Computed values

At the ωB97X-D3(BJ) level, gaseous ZrPhCl3⁻ (doublet, anion of: trichloro(phenyl)zirconium) shows a minimum Hirshfeld spin population on any Cl atom of 0.03 and a highest Hirshfeld spin population among the chlorine atoms of 0.04.
According to ωB97X-D3(BJ), gaseous Ti(tBu)Cl3⁺ (doublet, cation of: (tert-butyl)trichlorotitanium) (remark: the ion is at best metastable) has a minimum Hirshfeld spin population on any Cl atom of -0.01 and a highest Hirshfeld spin population among the chlorine atoms of 0.04.